First-principles data

Calculations on GeK2Mg (#63) with r2SCANh yield a V/N of 34.9 Å^3/atom.